In experiments on Si3N4 (Fd-3m), the band gap is 5.05 eV (γ, spinel).
Task: estimate the GFN1-xTB (tight binding) result for spinel Si3N4.
Answer: calculated bandgap 4.5 eV

Q: What does AM05 give for Na4Al3Ge (Pmm2)?
A: The calculated bandgap is 0.0 eV.